First-principles data

## monoclinic ZrPtSe<sub>4</sub> [P2/c, no. 13], under biaxial strain of -1% in the (100) plane
PBE+D3(BJ) results
remark: without LO-TO splitting
highest zone-center phonon: 262 cm-1

## WNb2SnS8 [C2/m]
PET-OMAD-S (machine-learned potential) results
remark: without LO-TO splitting
highest zone-center phonon: 368 cm-1

## hexagonal Mg<sub>2</sub>Pd [P6<sub>2</sub>22, no. 180]
PET-OMat-S (machine-learned potential) results
remark: without LO-TO splitting
highest zone-center phonon: 276 cm-1

## cubic ordered Ta<sub>0.5</sub>Nb<sub>0.5</sub>W [F-43m, no. 216], P = 12 GPa
DFT (PBEsol) results
remark: without LO-TO splitting
highest zone-center phonon: 254 cm-1

## orthorhombic LiTaO<sub>3</sub> (lithium metatantalate) [Cmcm, no. 63]
DFT (PBE) results
remark: without LO-TO splitting
highest zone-center phonon: 860 cm-1

## TiGe [F-43m]
CHGNet 0.3.0 (machine-learned potential) results
remark: without LO-TO splitting
highest zone-center phonon: 259 cm-1

## rhombohedral MnIrPt<sub>4</sub>Al<sub>2</sub> [R-3m, no. 166]
PET-OMat-S (machine-learned potential) results
remark: without LO-TO splitting
highest zone-center phonon: 288 cm-1

## rhombohedral TiHfCSi [R3m, no. 160]
DFT (PBEsol) results
remark: without LO-TO splitting
highest zone-center phonon: 618 cm-1

## orthorhombic ordered Ge<sub>0.5</sub>Sn<sub>0.5</sub>O<sub>2</sub> [Cmmm, no. 65], under uniaxial strain of -3% in the [010] direction
rigid-ion Morse (force field) results
remark: without LO-TO splitting
highest zone-center phonon: 965 cm-1

## hexagonal trisodium antimonide [P6<sub>3</sub>/mmc, no. 194]
DFT (PBEsol) results
remark: without LO-TO splitting
highest zone-center phonon: 204 cm-1

## hexagonal CoPt<sub>2</sub>Cu [P-6m2, no. 187]
EAM (force field) results
remark: without LO-TO splitting
highest zone-center phonon: 266 cm-1

## Mg3HgO4 [Cmmm], -1.5% biaxial strain in the (100) plane
DFT (PBE) results
remark: without LO-TO splitting
highest zone-center phonon: 563 cm-1